Computed values

formula & symmetry & case & functional & remark & result \\
\hline
gas-phase reaction Ru(allyl)2 → Ru(allyl) + allyl & - & - & ωB97M-V//PBE0-D3(BJ) & not checked against measurements; unsure, as CCSD(T) disagrees; a ground state's spin is unsure & BDE_298 303.4 kJ/mol; ΔG (298 K, 1 bar) 246 kJ/mol; ΔG (500 K, 1 bar) 206 kJ/mol; ΔG (700 K, 1 bar) 167 kJ/mol \\
gaseous Al(CH3CH2CH2CH2)(CH3)2 & - & 10 Pa in 100 Pa of N2 & ωB97M-V//PBE0-D3(BJ) & not checked against measurements & common logarithm of the equilibrium monomer content at 100 °C, as a fraction of formula units 0.0; common logarithm of the equilibrium monomer content at 200 °C, as a fraction of formula units 0.0; common logarithm of the equilibrium monomer content at 300 °C, as a fraction of formula units 0.0; common logarithm of the equilibrium monomer content at 400 °C, as a fraction of formula units 0.0 \\
polar orthorhombic (Pca21) ZrO2 with Y on 12.5% of the cation sites and compensating vacancies on 3.12% of the O sites & - & (001) film at +2% biaxial strain, one quasi-random Zr28Y4O62 cell & LDA & not checked against measurements; a more distorted form of the stress-free polar phase is lower & unit-cell parameter a 5.324 Å; b-axis length 5.157 Å; c lattice parameter 5.032 Å \\
Cl on O's site in amorphous InGaZnO4 & - & at an O site originally bonded to Ga at 1.93 Å, Zn at 1.95 Å, Ga at 1.97 Å & DD-PBE0 & a learned potential made the glass; not checked against measurements; one site in one model & O-vacancy filling reaction energy vs. ½Cl2 (q_empty = 0, q_filled = +1, EF at CBM, favorable below zero) -2.23 eV; O-vacancy filling reaction energy vs. ½Cl2 (q_empty = +2, q_filled = +1, EF at CBM, favorable below zero) -1.87 eV \\
Ru_Ni at the Σ3 (112)[1-10] STGB in CsCl-type NiAl & - & X_Ni substitutional at the GB, distance to GB plane 1.3 Å, one X atom per 0.80 nm² & r²SCAN & not checked against measurements & energy change on moving the solute from a substitutional site in bulk NiAl to the segregation site 0.14 eV \\
aqueous [Cd(C6H5O7)(H2O)5]⁻ & - & capped trigonal prismatic, singlet, ligand bound by 1 alcohol OH and 1 carboxyl O, protonated at coordinated alcohol O; ligand, in any protonation state: citrate & B3LYP-D4/C-PCM with no outer waters & - & r(O–H) for the most positive H 0.971 Å; ZPE 628.8 kJ/mol; coordination number of the Cd center 7 \\
gallium(III) arsenide & F-43m & Be substituting for Ga at the Ga core of a 90° Shockley partial, Burgers vector 1/6⟨112⟩, line along ⟨110⟩, glide plane (111), core structure: glide set, with the double-period reconstruction, one defect per 16.0 Å of line & r²SCAN & not checked against measurements; includes the potential of a charged line, which depends on the cell & ε(+1/-1) − E_VBM,bulk at the core 0.64 eV \\
reaction WF6(g) + 3/2 SiH3CH3(g) → W(s) + 3/2 SiF4(g) + 9/4 H2(g) + 3/2 CH3(g) & - & - & rev-vdW-DF2 & this method missed its lab check, putting depositions too far uphill & reaction energy (electronic) -1.64 eV; ΔG at 200 °C with each gas at 1 bar -3.44 eV; ΔG at 300 °C with each gas at 1 bar -3.77 eV; ΔG at 400 °C with each gas at 1 bar -4.10 eV \\
otherwise H-terminated 4H-SiC(000-1) with bilayer steps & - & reaction SiHCl(g) → SiHCl* (addition to dangling bonds; the Si atom bridges the two sites) at two neighbouring atoms of a step's edge (bare Si and bare Si), surface supercell of 2.62 nm² & r2SCAN+rVV10 & a structure isn't fully relaxed; its electronic state is in doubt; one of the step's bonds has already formed & zero-point correction to E_ads before reaction 0.10 eV \\
In-Ga-O in the amorphous phase (In:Ga at. ratio 2:1) & - & O atom (of those within 4 Å) whose 1s level changes most at an O vacancy holding one H (charge +1) & LAK ΔSCF on r2SCAN geometries & not checked against measurements; a learned potential made the glass; some sites include a lasting rearrangement of the glass & 1-sigma scatter of the oxygen 1s core-electron binding energy shift (ΔCEBE) across 5 sites 0.42 eV \\
reaction C2H2* → 2 CH* on Ir(111) precovered with 7.8 CH per nm² & - & A = 1.03 nm² & r2SCAN+rVV10//rev-vdW-DF2 & the same calculation in rev-vdW-DF2 missed its lab check on clean surfaces' barriers; the barrier may be too high, as the path starts above the reactants' lowest state; any barrier to entering the layer is left out & energy of the activated complex relative to the reactant in the gas phase -1.36 eV \\
clean (10-10) surface of AlN & - & surface N atom (bonded to H and 3 Al; level with the adsorbate-free surface's top heavy atom) beside reacted H2S (split into SH (on Al) and H (on N)), surface coverage 1.08 nm⁻² & r2SCAN on r2SCAN+rVV10 geometries & other products may be lower & ground-state QTAIM charge of N -2.02 e; Bader atomic charge q(N) in the core-hole final state, hole charge counted -1.59 e \\
Sc-substituted wurtzite AlN (16.7% cation-site substitution) & - & (0001) film, biaxial strain ε = 0%, one quasi-random cation arrangement in an Al40Sc8N48 cell & r2SCAN+rVV10 & not checked against measurements & basal-plane static dielectric constant at fixed strain 8.61; static dielectric constant along c at fixed strain 10.92 \\
a-InGaZnO (In:Ga:Zn = 3:1:1) & - & O atom (bonded to 4 In at 2.12 to 2.25 Å), pristine structure from quench run 3 & r2SCAN with semicore states & such values missed their lab check; a learned potential made the glass & ¹⁷O quadrupolar coupling constant C_Q -1.91 MHz \\
*SiH(CH3)3 → *Si(CH3)3 + *H over Co(0001) & - & - & harmonic transition-state theory on r2SCAN+rVV10//rev-vdW-DF2 & the same calculation in rev-vdW-DF2 missed its lab check on barriers; the path may rise further; it probably has a faster way to split; only an estimate, as no saddle converged & log10 of the forward rate coefficient in s⁻¹ at 200 °C 8.4; log10 of the forward rate coefficient in s⁻¹ at 300 °C 9.0; log10 of the forward rate coefficient in s⁻¹ at 400 °C 9.4; log10 kb (s⁻¹ per site, unit coverages) at 300 °C -0.4; common logarithm of the reaction probability per molecule striking the surface from the gas at 300 °C -2.2 \\
Si(111), with one CH3 on each top Si atom & - & etch step (*Si)3Si(CH3) + HF(g) → (*Si)3SiF + CH4(g) (HF replacing CH3), 1.15 nm² cell & transition-state theory on RPBE//r2SCAN+rVV10 & r2SCAN+rVV10 missed its lab check on barriers & log10 of the rate of passage through the TS in s⁻¹ per free site from the gas-phase reactant at 1 Torr and 25 °C -35.9; log10 of the rate of passage through the TS in s⁻¹ per free site from the gas-phase reactant at 1 Torr and 250 °C -19.2; log10 of the rate of passage through the TS in s⁻¹ per free site from the gas-phase reactant at 1 Torr and 600 °C -10.2 \\
alpha-gallium(III) oxide & R-3c & Zn_Ga, defects of charge -1, no scattering by free electrons or holes, mean over crystal directions & r2SCAN + T-matrix and Boltzmann transport & this method missed its lab check on dopants that give free carriers; the defect's scattering is probably a little low & lattice thermal conductivity at room temperature for a defect concentration of 1 × 10¹⁷ cm⁻³ 16.3 W/(m K); lattice thermal conductivity κL (300 K, 1e18 defects/cm³) 16.3 W/(m K); κL at room temperature with 1 × 10¹⁹ defects/cm³ 16.3 W/(m K); lattice contribution to the thermal conductivity at room temperature with 1 × 10²⁰ defects per cm³ 15.9 W/(m K); phononic thermal conductivity at room temperature with 1 × 10²¹ defects per cubic centimetre 13.4 W/(m K) \\
gaseous GeF(OH)3 & - & name: fluorotrihydroxygermane & ωB97M-V without VV10//ωB97X-D3(BJ) & - & molecular dipole moment 0.85 D \\
Y-substituted wurtzite AlN (16.7% cation-site substitution) & - & film orientation (0001), -1% biaxial strain, single quasi-random Al40Y8N48 supercell, mono-domain & r2SCAN+rVV10 & this method missed its lab check & clamped-film piezoelectric coefficient d33,f along the film normal 5.13 pm/V \\
orthorhombic antipolar ZrO2 (space group No. 61, Pbca) containing yttrium on 6.25% of its cation sites and charge-balancing oxygen vacancies on 1.56% of its O sites & - & εxx = εyy = +3% referred to the polar phase's (001) plane, this phase's own lowest-energy orientation, one SQS realization, Zr30Y2O63 & LDA & not checked against measurements & shortest lattice parameter of the pseudocubic cell 4.876 Å; median of the three pseudocubic lattice parameters 5.183 Å; longest pseudocubic axis 5.377 Å \\
methylated amorphous SiO2 as a model for SiOCH, with 2.8 Si–CH3 nm⁻² and 1.4 OH nm⁻² & - & reaction Mo(C6H6)2 → Mo(C6H6)* + C6H6, supercell area of 1.45 nm² & ωB97M-V//r2SCAN+rVV10 & r2SCAN+rVV10 missed its lab check on barriers; a lower path may exist; a structure isn't fully relaxed; from a constrained structure, not a true saddle; one patch of a glass that a learned potential made; the slab may have a lower form & ΔE‡ relative to the separated reactants 0.77 eV \\
abstraction reaction AlH(CH3)2 + NH2 → AlH(CH2)(CH3) + NH3 in the gas phase & - & - & transition-state theory with Eckart tunneling on ωB97M-V//ωB97X-D3(BJ) & overstated, as the saddle lies below the reactants & log10 rate constant (cm3 molecule-1 s-1, 100 °C, high-P limit) -10.1; log10 rate constant (cm3 molecule-1 s-1, 200 °C, high-P limit) -10.7; log10 rate constant (cm3 molecule-1 s-1, 300 °C, high-P limit) -11.1; log10 rate constant (cm3 molecule-1 s-1, 400 °C, high-P limit) -11.3 \\
monoclinic (P21/c) ZrO2 with Mo on 6.25% of the cation sites and compensating vacancies on 3.12% of the cation sites & - & stress-free, one quasi-random Zr29Mo2O64 cell & r²SCAN & not checked against measurements & ε∞ (mean) 5.01 \\
In-Zn-O in the amorphous phase (In:Zn at. ratio 5:1) & - & In atom (with a share of the trapped electrons; neighbours O at 2.05, 2.24, 2.27 and 2.31 Å; nearest metal In at 3.12 Å; 1.84 Å from the defect) at an O vacancy (charge 0; the missing O was bonded to 3 In and 1 Zn; nearest metals In at 1.8 Å, Zn at 2.4 Å, In at 2.6 Å, In at 2.7 Å and In at 3.0 Å) & r2SCAN ΔSCF & not checked against measurements; a learned potential made the glass; it may ionize in a larger cell & In 3d binding energy relative to the average for indium in the defect-free film -0.48 eV \\
gas-phase dissociative ionization e⁻ + SnHEt2 → SnEt2⁺ + H + 2 e⁻ & - & - & ωB97M-V//ωB97X-D3(BJ) & not checked against measurements & thermochemical threshold at 0 K 9.37 eV \\
the gas-phase dissociative ionization e⁻ + NCl → N + Cl⁺ + 2 e⁻ & - & - & ωB97M-V//ωB97X-D3(BJ) & not checked against measurements & thermochemical threshold at 0 K 15.82 eV \\
two-atom system of uncharged O and S in free space & - & lowest state found, referenced to the free atoms & scalar-relativistic LDA & not checked against measurements & interatomic potential at 0.35 Å 858.3 eV; interatomic potential at 0.4 Å 609.6 eV; interatomic potential at 0.45 Å 448.0 eV; interatomic potential at 0.5 Å 339.9 eV; interatomic potential at 0.6 Å 209.4 eV; interatomic potential at 0.7 Å 120.8 eV \\
amorphous TiO2 with 4.1 OH per 100 Å² of surface & - & reaction O-H* + MoO2Cl2 → O-MoO2Cl* + HCl at a full inhibitor layer of bis(dimethylamino)dimethylsilane (bound by SiMe2(NMe2)2 + H* → SiC4H12N* + C2H7N; 2.0 per nm²), supercell area of 1.46 nm² & r2SCAN+rVV10 & not checked against measurements; one patch of a glass that a learned potential made & ΔE‡ relative to the separated reactants 0.02 eV; ETS − EIS, with the adsorbed state as initial state (IS) 1.22 eV; ΔETS = ETS(with inhibitor) − ETS(without inhibitor), best site on each surface 0.89 eV; reaction energy with the products still adsorbed, referenced to the separated reactants -0.43 eV; energy of the separated products relative to the separated reactants -0.11 eV \\
NO adsorption complex on clean Rh(111) & - & undissociated, 1.01 molecules/nm² & rev-vdW-DF2 & - & length of the shortest adsorbate-to-surface N-Rh bond 2.02 Å \\
gas-phase reaction Al(EtCp)(CH3)2 → Al(CH3)3 + cyclo[C(CH2)CHCHCHCH] & - & - & optB88-vdW//PBE0-D3(BJ) & the same calculation in ωB97M-V missed its lab check on main-group barriers; a bond opens before this saddle, over an unknown barrier & ΔH‡_298 (single step) 154.4 kJ/mol \\
Si0.5Ge0.5(100)-(2×1) slab with one Cl adsorbed on each atom of the surface dimers & - & reaction SiHCl3 → SiHCl2* + Cl* (opening one of the surface's Si-Ge bonds), 1.22 nm² surface unit cell, gas-phase pressure of 10 Pa & transition-state theory on optB88-vdW//r2SCAN+rVV10 & r2SCAN+rVV10 missed its lab check on sticking probabilities; a lower path may exist; one random arrangement of the alloy; with estimated vibrations & log10 of the rate constant from the adsorbed state in s⁻¹ at 250 °C -12.8 \\
zircon (ZrSiO4) & - & V_Zr, charge +1, spin 1/2, about C1 symmetry, nucleus: Si with 4 O at 1.62 to 1.63 Å, 3.47 Å from the atom with the most spin & r2SCAN on HSE06 geometries & the state is in doubt; the isotropic part lacks core polarization & Si-29 contact hyperfine constant 1.29 MHz; A_dip(²⁹Si) (A∥ = A_iso + 2A_dip) -0.35 MHz \\